DFT results

crystal & symmetry & case & functional & cleaving energy [J/m²] \\
\hline
NbMoS$_{4}$ & C2/m & sheet, 1 layer & vdW-DF-C09 & 0.57 \\
Na$_{2}$H$_{6}$SnO$_{6}$ & R$\bar{3}$ & sheet, 1 layer & vdW-DF-C09 & 0.67 \\